First-principles data

Compound  System  Functional  Result
p(2×2) asymmetric-dimer structure of clean Ge(100)  reaction SiH2Cl2 → SiH2Cl* + Cl*, lateral cell area: 1.28 nm²  r2SCAN+rVV10  Si-Ge distance at the transition state (a bond that the reaction forms) 2.79 Å; Cl-Ge distance at the transition state (a bond that the reaction forms) 2.55 Å; Si-Cl distance at the transition state (a bond that the reaction breaks) 2.23 Å; lower bound on the transition state's imaginary frequency 95 cm-1; zero-point correction to the transition-state energy (relative to the separated reactants) 0.00 eV
Si(001)-(2×1)-H surface  reaction Si2H6(g) + H* → Si2H5* + H2(g) (exchange with a surface group; the molecule's Si atom gives one of its own H atoms to the leaving group, and takes the surface's) at a surface Ge atom next to Si, 2.36 nm² slab cell  r2SCAN+rVV10  Si-Ge distance at the transition state (a bond that the reaction forms) 3.82 Å; Si-H distance at the transition state (a bond that the reaction forms) 2.70 Å; H-H distance at the transition state (a bond that the reaction forms) 1.10 Å; Si-H distance at the transition state (a bond that the reaction breaks, shorter of two) 1.55 Å; Si-H distance at the transition state (a bond that the reaction breaks, longer of two) 1.64 Å; Ge-H distance at the transition state (a bond that the reaction breaks) 1.54 Å